First-principles data

## Ba2PdTe [R-3m]
DFT (LDA) results
elastic Debye temperature θ_D: 165.6 K

## Ti5Ir6Al [Immm]
DFT (r2SCAN) results
elastic Debye temperature θ_D: 385.7 K

## Ba₃SSe₂ [P3̄m1, trigonal]
DFT (LDA) results
elastic Debye temperature θ_D: 233.1 K

## MnRu5Si4 [P4/mmm]
DFT (r2SCAN) results
remark: not the ground state
elastic Debye temperature θ_D: 489.2 K

## CaCuO₂ [Cmmm, orthorhombic]
DFT (r2SCAN) results
elastic Debye temperature θ_D: 467.5 K

## HfNi₃ [Pmmn, orthorhombic], cell parameters taken from NbNi₃
DFT (r2SCAN) results
elastic Debye temperature θ_D: 391.1 K

## BaAu₂ [P6/mmm, hexagonal]
vdW-DF results
elastic Debye temperature θ_D: 140.2 K

## ordered Na₀.₅Li₀.₅NbS₂ [P3̄m1, trigonal]
DFT (r2SCAN) results
elastic Debye temperature θ_D: 476.6 K